{"formula": "MnC₁₈N₅H₁₆O₄", "sg": "P1̄", "case": "+4.5% strain along [001], no Poisson relaxation", "xc": "RS-DDH", "total magnetic moment per atom [Bohr magnetons per atom]": 0.09}
{"formula": "MnNi6Cu", "sg": "P4/mmm", "xc": "PBEsol+SOC", "total magnetic moment per atom [Bohr magnetons per atom]": 0.78}
{"formula": "Fe7Co", "sg": "I4/mmm", "xc": "r2SCAN", "total magnetic moment per atom [Bohr magnetons per atom]": 2.53}
{"formula": "VTa₂HfS₈", "sg": "P2/m", "xc": "vdW-DF2", "total magnetic moment per atom [Bohr magnetons per atom]": 0.15}
{"formula": "SrCaCo4O4", "sg": "I422", "xc": "r2SCAN", "total magnetic moment per atom [Bohr magnetons per atom]": 0.81}
{"formula": "Ir₄AgPt₂Ru", "sg": "R3̄m", "case": "constrained to the RuPt₂AgCu₄ lattice", "xc": "r2SCAN", "total magnetic moment per atom [Bohr magnetons per atom]": 0.45}
{"formula": "InNi₆Mn", "sg": "P4/mmm", "xc": "WC", "total magnetic moment per atom [Bohr magnetons per atom]": 0.57}
{"formula": "Cr2FeGaN", "sg": "P4/mmm", "xc": "PBEsol", "total magnetic moment per atom [Bohr magnetons per atom]": 0.28}
{"formula": "Ru5Al3", "sg": "Cmmm", "xc": "r2SCAN", "total magnetic moment per atom [Bohr magnetons per atom]": 0.00}
{"formula": "MoV₂CrO₆", "sg": "R3", "xc": "AM05", "total magnetic moment per atom [Bohr magnetons per atom]": 0.07}
{"formula": "Ir₃FeHf₂", "sg": "Cmmm", "case": "uniaxial strain ε = +1.5% along [001]", "xc": "PBEsol", "total magnetic moment per atom [Bohr magnetons per atom]": 0.32}
{"formula": "InAg₂Gd", "sg": "P4/mmm", "case": "P4/mmm ordered phase, 67% dissimilar pairs", "xc": "HSE06", "total magnetic moment per atom [Bohr magnetons per atom]": 1.87}
{"formula": "AgPdTi₂", "sg": "Fm3̄m", "xc": "r²SCAN-L", "total magnetic moment per atom [Bohr magnetons per atom]": 0.55}
{"formula": "In₂CrZr₃C₂", "sg": "P3m1", "xc": "AM05", "total magnetic moment per atom [Bohr magnetons per atom]": 0.21}
{"formula": "C4H12Br4CuN2", "sg": "C2/c", "case": "at 6 GPa", "xc": "LDA", "total magnetic moment per atom [Bohr magnetons per atom]": 0.04}
{"formula": "gupeiite (Fe₃Si)", "case": "FM spin arrangement", "xc": "MS1", "total magnetic moment per atom [Bohr magnetons per atom]": 1.00, "expt.": "Fe3Si (D0_3, Fm-3m): saturation moment per atom 1.15 μB (polycrystal, 300 K, MPMS magnetometry)"}
{"formula": "KMoOsO6", "sg": "P312", "xc": "SCAN", "total magnetic moment per atom [Bohr magnetons per atom]": 0.33}
{"formula": "In₂CoFe₄", "sg": "R3̄m", "xc": "PBEsol+SOC", "total magnetic moment per atom [Bohr magnetons per atom]": 1.44}
{"formula": "Pb2RuTaO6", "sg": "P4/mmm", "xc": "HSE06", "total magnetic moment per atom [Bohr magnetons per atom]": 0.10}
{"formula": "PtCoF₆", "sg": "P3̄1c", "xc": "PBEsol", "total magnetic moment per atom [Bohr magnetons per atom]": 0.38}
{"formula": "CuNd₂O₄", "sg": "I4/mmm", "case": "at a pressure of 1.5 GPa", "xc": "r²SCAN-L", "total magnetic moment per atom [Bohr magnetons per atom]": 0.82}
{"formula": "Ga₄Mn", "sg": "Im3̄m", "xc": "MVS", "remark": "not the ground state", "total magnetic moment per atom [Bohr magnetons per atom]": 0.17}
{"formula": "Ni₃Ir₇", "sg": "C2/m", "case": "(001) biaxial strain, ε = +2.25%", "xc": "r2SCAN", "total magnetic moment per atom [Bohr magnetons per atom]": 0.47}
{"formula": "GaFeInF₆", "sg": "C2", "xc": "r²SCAN+rVV10", "total magnetic moment per atom [Bohr magnetons per atom]": 0.44}